{"compound": "Cr4FeIr4", "space_group": "Imm2", "method": "r2SCAN meta-GGA", "elastic Debye temperature [K]": 459.2}
{"compound": "Zr2CoNiBi2", "space_group": "P-4m2", "method": "DFT (PBEsol)", "elastic Debye temperature [K]": 303.6}
{"compound": "ordered Sc2SiTe0.25Se0.75", "space_group": "R-3m", "method": "DFT (PBEsol)", "elastic Debye temperature [K]": 381.6}
{"compound": "ZnGe2O5", "space_group": "C2/c", "method": "MACE-MPA-0 (machine-learned potential)", "elastic Debye temperature [K]": 493.8}
{"compound": "V11Fe", "space_group": "Immm", "method": "DFT (PBEsol)", "elastic Debye temperature [K]": 375.0}
{"compound": "TiW2NbO8", "space_group": "Cmm2", "method": "DFT (PBEsol)", "elastic Debye temperature [K]": 550.2}
{"compound": "Pt3Au", "space_group": "Pm-3m", "method": "DFT (PBEsol)", "elastic Debye temperature [K]": 235.1}
{"compound": "Sc2SbSe", "space_group": "R-3m", "method": "DFT (PBEsol)", "elastic Debye temperature [K]": 342.3}
{"compound": "PtRhNiAl3", "space_group": "I4/mmm", "method": "HSE06 hybrid DFT", "elastic Debye temperature [K]": 427.9}
{"compound": "Co3NiAg2Sb8", "space_group": "Cm", "method": "MACE-MPA-0 (machine-learned potential)", "elastic Debye temperature [K]": 227.0}
{"compound": "K2LiAgTiS4", "space_group": "P1", "method": "MACE-MPA-0+D3(BJ) (machine-learned potential)", "elastic Debye temperature [K]": 233.9}
{"compound": "PdNi2Ge2", "space_group": "Pm", "method": "DFT (PBEsol)", "elastic Debye temperature [K]": 324.1}